Computed values

Crystal & Space group & System & Method & Remark & Result \\
\hline
orthorhombic Mn$_2$B & Fddd & +3% biaxial strain in the (100) plane & DFT (r2SCAN) & - & density of states within about 0.4 eV of the Fermi level 1.043 states/eV per atom; energy relative to the unstrained cell 31.44 meV/atom; mean in-plane stress, positive in tension 18.59 GPa \\
orthorhombic BiPd$_4$Hf$_4$Sb$_3$ & Fmm2 & on the lattice of Hf4Ni4BiSb3 & r²SCAN+rVV10 & - & density of states within about 0.4 eV of the Fermi level 0.615 states/eV per atom \\
tetragonal Ni$_{12}$Pd$_3$Mn & P4/mmm & - & hybrid DFT (HSE06) & - & density of states within about 0.4 eV of the Fermi level 0.351 states/eV per atom; spin polarisation near the Fermi level -38.48 %; largest spin moment on one atom 4.070 μB \\
tetragonal ordered NbCo$_2$Al$_{0.5}$Ga$_{0.5}$ & I$\bar{4}$m2 & - & DFT (PBEsol) & - & density of states within about 0.4 eV of the Fermi level 0.763 states/eV per atom; energy relative to the P4/mmm order with 100% unlike pairs 103.4 meV/atom \\
VCo3 & P63/mmc & - & hybrid DFT (HSE06) & - & density of states within about 0.4 eV of the Fermi level 0.331 states/eV per atom \\
trigonal Pt$_3$NbS$_3$Se$_5$ & P3m1 & +2.25% uniaxial strain along [0001] & optB86b-vdW & - & density of states within about 0.4 eV of the Fermi level 0.311 states/eV per atom \\
trigonal Sn$_3$TaSSe$_7$ & P3m1 & - & BEEF-vdW & - & density of states within about 0.4 eV of the Fermi level 0.246 states/eV per atom \\
tetragonal Cu$_3$Cr & I4/mmm & - & DFT (r2SCAN) & - & density of states within about 0.4 eV of the Fermi level 0.272 states/eV per atom; shear modulus (Hill average) 57.98 GPa; Young's modulus (Hill average) 152.8 GPa; highest zone-centre vibration of the computed cell 267.6 cm⁻¹; largest spin moment on one atom 3.482 μB; orbital moment of the most magnetic element -0.016 μB \\
Hf4AlC3 & P63/mmc & on the lattice of Hf4InC3 & LDA (VWN) & - & density of states within about 0.4 eV of the Fermi level 0.235 states/eV per atom \\
monoclinic Pd$_2$WTiSi$_2$ & P2$_1$/m & on the lattice of TiWNi2Si2 & DFT-LDA & - & density of states within about 0.4 eV of the Fermi level 0.552 states/eV per atom \\
Li2ReSe3 & R-3c & - & N12 & - & density of states within about 0.4 eV of the Fermi level 0.518 states/eV per atom \\
Rh5RuAl6 & Cmmm & - & optB86b-vdW & - & density of states within about 0.4 eV of the Fermi level 0.180 states/eV per atom \\
monoclinic ordered Sn$_2$ZnS$_{1.5}$Se$_{1.5}$ & C2/m & at 6 GPa & DFT (r2SCAN) & - & density of states within about 0.4 eV of the Fermi level 0.136 states/eV per atom \\
monoclinic Fe$_7$Si$_2$O$_{12}$ & C2/c & - & DFT-LDA & - & density of states within about 0.4 eV of the Fermi level 0.725 states/eV per atom; spin polarisation near the Fermi level -30.44 %; largest spin moment on one atom 3.524 μB \\
WTiSn2Se8 & C2/m & - & vdW-DF-C09 & doubtful: the average over energy may be far from the value at the Fermi level itself, and can even change the other way & density of states within about 0.4 eV of the Fermi level 0.510 states/eV per atom \\
tetragonal Cr$_5$B$_3$ & I4/mcm & -1.5% biaxial strain in the (001) plane & optB86b-vdW & - & density of states within about 0.4 eV of the Fermi level 0.814 states/eV per atom \\
orthorhombic Al$_8$Cu$_3$NiRu$_4$ & Amm2 & -0.5% biaxial strain in the (010) plane & WC & - & density of states within about 0.4 eV of the Fermi level 0.353 states/eV per atom \\
Ti3TaAl2N2 & P-3m1 & -0.5% uniaxial strain along [11-20] & MS1 & - & density of states within about 0.4 eV of the Fermi level 0.359 states/eV per atom \\
Sc3Hf3MnTeSe & P-6 & no spin & DFT (r2SCAN) & - & density of states within about 0.4 eV of the Fermi level 0.926 states/eV per atom \\
monoclinic Ni$_8$Pt$_3$Fe & P2/m & - & r²SCAN-L & - & density of states within about 0.4 eV of the Fermi level 1.126 states/eV per atom; spin polarisation near the Fermi level -57.87 %; largest spin moment on one atom 3.001 μB \\
tetragonal IrZrAs & P4$_2$/mmc & - & DFT (PBEsol) & - & density of states within about 0.4 eV of the Fermi level 0.635 states/eV per atom; energy relative to the F-43m order 357.0 meV/atom \\
monoclinic Gd$_3$SbO$_3$ & C2/m & - & DFT (PBEsol) & not the ground state & density of states within about 0.4 eV of the Fermi level 1.838 states/eV per atom; spin polarisation near the Fermi level -96.03 %; largest spin moment on one atom 6.740 μB \\
Zr3InN2 & P63/mmc & - & hybrid DFT (HSE06) & - & density of states within about 0.4 eV of the Fermi level 0.389 states/eV per atom \\
trigonal Cu$_7$MgS$_5$Se$_3$ & P3m1 & +1.5% biaxial strain in the (0001) plane, other dimensions held & SOGGA & - & density of states within about 0.4 eV of the Fermi level 0.755 states/eV per atom; energy relative to the unstrained cell 4.160 meV/atom; mean in-plane stress, positive in tension 2.518 GPa \\
orthorhombic Pd$_4$ZrHf$_2$Ge$_2$Si$_2$ & Immm & - & WC & - & density of states within about 0.4 eV of the Fermi level 0.331 states/eV per atom \\
Pb2AlGaSn2H2 & P3m1 & - & DFT-LDA & - & density of states within about 0.4 eV of the Fermi level 0.263 states/eV per atom \\
Zr4GaB & P4/mcc & at 2.5 GPa & DFT (PBEsol) & - & density of states within about 0.4 eV of the Fermi level 1.040 states/eV per atom \\
orthorhombic PbRhHf & Pnma & +0.75% uniaxial strain along [100] & DFT (PBEsol) & - & density of states within about 0.4 eV of the Fermi level 0.554 states/eV per atom; energy relative to the unstrained cell 0.141 meV/atom; uniaxial stress, positive in tension 0.519 GPa \\
orthorhombic CoNb & Pnma & - & DFT (r2SCAN) & - & density of states within about 0.4 eV of the Fermi level 1.004 states/eV per atom \\
B19 PdTi & Pmma & - & DFT (r2SCAN) & - & density of states within about 0.4 eV of the Fermi level 1.075 states/eV per atom \\
monoclinic In$_4$Au$_3$ZnMg$_2$Sr$_2$ & Cm & - & r²SCAN+rVV10 & - & density of states within about 0.4 eV of the Fermi level 0.351 states/eV per atom \\
monoclinic NiNb$_3$O$_8$ & Cm & - & DFT (r2SCAN) & - & density of states within about 0.4 eV of the Fermi level 0.206 states/eV per atom; spin polarisation near the Fermi level -6.76 %; largest spin moment on one atom 1.667 μB \\